Computed values

Task: estimate the r²SCAN result for Mg3S2Te [P-3m1].
Answer: V/N 20.3 Å³ per atom

Task: estimate the r²SCAN result for rhombohedral Rh3CoP4S4 [#146].
Answer: V/N 14.7 Å³ per atom